Computed values

Formula	Space group	System	Functional	Remark	Result
bilayer of BiTeI (I-Bi-Te from the bottom) on BiTeI (Te-Bi-I from the bottom) sliding from AbC AcB to AbC BaC stacking	-	stacking listed bottom to top, anions in uppercase	rev-vdW-DF2	the same calculation in r2SCAN+rVV10 missed its lab check; sensitive to the choice of valence shells	width of a shear domain wall (Frenkel-Kontorova model) 3.05 nm
wurtzite GaN	P63mc	Li on Ga's site next to S on N's site, charge +1, spin 1, about Cs symmetry, nucleus: S with 3 Ga at 2.26 to 2.29 Å and 1 Li at 2.29 Å, part of the defect, 3.13 Å from the atom with the most spin	PBEsol on HSE06 geometries	-	quadrupole coupling eQVzz/h of ³³S 6.23 MHz; net spin on the atom (in its Voronoi cell) 0.086 electrons
gaseous AlCl(SMe)	-	name: chloro(methanethiolato)aluminium	binary-encounter-Bethe (BEB) theory on Hartree-Fock orbitals with an ωB97M-V threshold	this method missed its lab check	peak total electron-impact ionization cross section 12.8 Å²
the reaction SiH3N(CH3)2* → N(CH3)2* + SiH3* on Si-terminated Mo3Si(110) precovered with 16.3 O per nm²	-	1.35 nm² cell	RPBE//rev-vdW-DF2	the surface itself rearranges; the layer rearranges into a lower form than its reference; it may split as it lands; the barrier may be too high, as the path starts above the reactants' lowest state; counts from the reactant's rearranged layer; the top may be too high, as its layer is in a higher form than the reactant's; the search may have missed a lower arrangement of the layer; may include a further rebuilding of the surface	activation barrier from the adsorbed reactant 2.85 eV
pristine Ru(0001)	-	band of the symmetric C-H stretch of CH3 bonded to three Ru (3 modes per cell) at the reacting site after the step AlMe2* → AlMe* + Me* (earlier: AlMe3 monomer dissociates at its bond to Me), 1.0 nm² surface cell	rev-vdW-DF2	such values missed their lab check in r2SCAN+rVV10; one Me had left the Al atom beforehand, which the equation doesn't show; the product may have lower forms	harmonic wavenumber (intensity-weighted mean) 2692 cm-1
antipolar o-HfO2 (Pbca) with 18.8% Eu cation substitution compensated by 4.69% vacancies on the O sublattice	-	fully relaxed, single Hf26Eu6O61 SQS	PBEsol	not checked against measurements; the polar phase is strongly distorted; a more distorted form of the stress-free polar phase is lower; a more distorted form of the stress-free antipolar phase is lower	energy relative to the polar Pca21 phase -24.3 meV per formula unit
amorphous Ga-Zn-O with Ga:Zn = 1:1	-	O atom (neighbours Ga at 1.81 Å (which has 4 O), Zn at 1.85 Å (4 O), Zn at 1.91 Å (4 O)), melt-quench model no. 8, without defects, 1 eV smearing, energy calibration from the experimental ZnO peak position	LAK with a full core hole on r2SCAN geometries	such values missed their lab check; a learned potential made the glass	onset of the O K-edge absorption (where the cross-section reaches 0.25 Mb) 532.22 eV; centroid of the O K-edge absorption (over 528 to 548 eV) 538.90 eV; peak energy of the O K-edge absorption (1st of 3 peaks) 535.7 eV; peak energy of the O K-edge absorption (2nd of 3 peaks) 540.6 eV; peak energy of the O K-edge absorption (3rd of 3 peaks) 543.4 eV
β-Ga2O3(010), hydroxylated, terminal OH 5.8 nm⁻², bridging OH 5.8 nm⁻²	-	reaction O-H* + Ta(NMe2)5 → O-Ta(NMe2)4* + HNMe2 (first ligand exchange), 1.37 nm² supercell	RPBE//r2SCAN+rVV10	r2SCAN+rVV10 missed its lab check on barriers; other bonds change too	reverse barrier (from the adsorbed products) 0.70 eV
interstitial H near the interface of amorphous Al2O3 on bixbyite In2O3(001)	-	2.6 Å into the bixbyite In2O3 from interface 2, bonded to 1 O at charge +1, bonded to 1 Al + 1 In at charge -1	r²SCAN	one site in one model; one charge is only metastable; the same calculation in HSE06 missed its lab check	transition level above valence band of bixbyite In2O3 (+1/0) 4.49 eV
alpha-Al2O3	-	Cu–Ca defect pair (Cu_i–Ca_Al), charge +1, spin 1/2, about C1 symmetry, nucleus: O with 4 Al at 1.89 to 2.09 Å and 1 Cu at 2.03 Å, 2.03 Å from the atom with the most spin	PBEsol on HSE06 geometries	-	isotropic ¹⁷O hyperfine coupling a -9.74 MHz; axial ¹⁷O hyperfine coupling b (A∥ = a + 2b) -7.66 MHz; quadrupole coupling eQVzz/h of ¹⁷O 2.27 MHz; net spin on the atom (in its Voronoi cell) 0.039 electrons
F2/Pd(111), clean surface	-	coverage 0.95 per nm², reacted: split into 2 × F (on Pd), 1 F-F bond opened	vdW-DF2	-	shortest bond from adsorbate F to surface Pd 2.29 Å
amorphous In-Zn-O with In:Zn = 1:2	-	O atom (bonded to 4 Zn; 2.65 Å from the defect) at an O vacancy (charge +2; the missing O was bonded to 2 In and 2 Zn; nearest metals In at 2.4 Å, In at 2.4 Å, Zn at 2.5 Å, Zn at 2.5 Å and Zn at 2.8 Å)	r²SCAN	such values missed their lab check; a learned potential made the glass; includes a lasting rearrangement of the glass	quadrupole coupling C_Q of ¹⁷O -1.43 MHz; field-gradient asymmetry η 0.76
amorphous InGaZnO4 surface with OH at an areal density of 6.9 nm⁻²	-	Ru atom (in a molecule with no bond to the surface; bonded to 10 C) of intact adsorbed RuCp2, areal coverage of 0.86 per square nanometer	r2SCAN ΔSCF on r2SCAN+rVV10 geometries	not checked against measurements; one small patch, and a learned potential made the glass; the surface is metastable, as it has a lower form; less sure for a transition metal in a compound	core-level Ru 3d5/2 binding-energy shift (relative to Ru bonded to 10 C in gaseous RuCp2) -0.41 eV; initial-state part of the Ru 3d5/2 shift (relative to Ru bonded to 10 C in gaseous RuCp2) 0.47 eV; final-state (screening) part of the Ru 3d5/2 shift (relative to Ru bonded to 10 C in gaseous RuCp2) -0.88 eV
In-Ga-Zn oxide (amorphous, 3:2:1 metal atomic ratio)	-	O atom (bonded to 1 In and 3 Zn; 2.93 Å from the defect) at an O vacancy (charge 0; the missing O was bonded to 1 In, 1 Ga and 1 Zn; nearest metals Zn at 2.1 Å, In at 2.3 Å, Ga at 2.5 Å, Ga at 2.6 Å and Zn at 3.2 Å)	r²SCAN	not checked against measurements; a learned potential made the glass; with the core hole its sign may differ	initial-state O 1s binding-energy shift (relative to its element's mean in the defect-free film) 0.29 eV; initial-state O 1s binding-energy shift (relative to the same atom without the defect) -0.02 eV
Si_Zr in the TiN(001)/a-ZrO2/TiN(001) stack with 5.2 excess O per nm²	-	distance to the outermost electrode plane 2.5 Å, interface 1, neighbours: 1 N, 6 O, sheet density 8.6×10¹³ cm⁻²	PBEsol	one site in one model; includes a wider rearrangement of the stack; only its sign was checked against measurements	shift of the electron barrier (positive if the effective work function rises) -0.02 eV
surface-hydroxylated m-HfO2(-111) (2.3 OH_t and 2.3 OH_br per nm²)	-	surface Hf atom (bonded to 6 O, and to Cl of the adsorbate; 1.8 Å below the adsorbate-free surface's top heavy atom; one of 2 alike) beside intact adsorbed SiMeCl3, areal coverage of 0.76 per square nanometer	r2SCAN ΔSCF on r2SCAN+rVV10 geometries	its lab check passed, but had no case like this; at best metastable, as a reacted form is lower; less sure for a transition metal in a compound	core-level Hf 4f7/2 binding-energy shift (relative to the substrate's own line) 0.07 eV; initial-state part of the Hf 4f7/2 shift (relative to the substrate's own line) 0.05 eV; final-state (screening) part of the Hf 4f7/2 shift (relative to the substrate's own line) 0.02 eV
fluorinated anatase TiO2(101) carrying 10.3 F/nm²	-	reaction Ti* + 4 F* + 3 Ga(NMe2)3(g) → Ti vacancy + TiF(NMe2)3(g) + 3 GaF(NMe2)2(g) at a top Ti atom (originally bonded to 4 O and 2 F), 1.16 nm² supercell	HSE06-D3(BJ)//r2SCAN+rVV10	r2SCAN+rVV10 missed its lab check on which materials etch	overall reaction energy per atom removed 4.24 eV
the gas-phase protolysis VOCl3 + HI → VOCl2I + HCl	-	-	PBE0-D3(BJ)//ωB97X-D3(BJ)	the same calculation in ωB97M-V missed its lab check on activation energies	activation enthalpy at 298 K (from separated reactants, singlet path) 53.5 kJ/mol
baddeleyite (ZrO2)	-	Mo-on-Zr substitution (MoZr), charge +1, spin 1/2, about C1 symmetry, nucleus: Zr with 7 O at 2.05 to 2.27 Å, 3.43 Å from the atom with the most spin	r2SCAN on HSE06 geometries	hardly checked against measurements for such a metal; the isotropic part lacks core polarization; in a test radical the isotropic part was over 25% off the all-electron value	axial ⁹¹Zr hyperfine coupling b (A∥ = a + 2b) -1.28 MHz
substitutional Mn on the Al site of the Σ9(221)[1-10] symmetric tilt grain boundary in CsCl-type NiAl	-	boundary loaded with 4.06 solute atoms per nm²	LDA + Landauer transport	the same calculation in r2SCAN missed its lab check on pure metals' clean boundaries; a lower structure may exist; the functionals differ widely on the added resistance; what a magnetic solute adds depends strongly on the functional; may not be converged	specific resistance added to the clean boundary's 0.17 fΩ m²; specific resistance 1.21 fΩ m²; mean electron reflection probability 56.3 %; Landauer conductance per area 0.4665 ×10¹⁵ S/m²
isolated slab with 5 metal-atom layers built from bulk non-polar Pbcn Hf0.5Zr0.5O2 in the (100) orientation	-	indices in the a, b, c = 4.9, 5.7, 5.2 Å setting, Hf/Zr alternating plane by plane, adsorbate-free	r2SCAN on r2SCAN+rVV10 geometries	not checked against measurements; it may have no barrier to the lower form; only metastable	surface energy (mean of both faces) 2.04 J/m²; energy relative to the bulk monoclinic (P21/c) phase 860.9 meV per cation; magnitude of the difference between its faces' vacuum levels 0.00 eV
the reaction CH2NH2* → CH2NH* + H* on Si-terminated Mo5Si3(110)	-	-	r2SCAN+rVV10//rev-vdW-DF2	the same calculation in rev-vdW-DF2 missed its lab check	activation barrier from the adsorbed reactant 1.03 eV
clean wurtzite ZnO(10-10)	-	O atom (in C2H3O2; bonded to C, and to Zn of the surface; one of 2 alike) of reacted acetic acid (split into C2H3O2 (on Zn) and H (on O)), areal coverage of 0.75 per square nanometer	r2SCAN on r2SCAN+rVV10 geometries	other products may be lower	Bader charge of O (ground state) -1.24 e; Bader charge of O (with the core hole, counting its charge) -0.72 e; adsorbate's gain of Bader electrons with the core hole (which overstates the charge transfer) 0.20; range of the initial-state O 1s shifts over the like atoms (highest less lowest) 0.07 eV
zinc blende InP	-	Cd–Cd defect pair (CdIn–CdIn), charge -1, spin 1/2, about C2v symmetry, nucleus: In with 4 P at 2.52 to 2.57 Å, 2.52 Å from the atom with the most spin, mean of 2 alike	HSE06	probably depends on the cell's size	net spin on the atom (in its Voronoi cell) -0.004 electrons; net s spin on the atom (in its PAW sphere) -0.003 electrons; net p spin on the atom (in its PAW sphere) -0.008 electrons; net d spin on the atom (in its PAW sphere) 0.007 electrons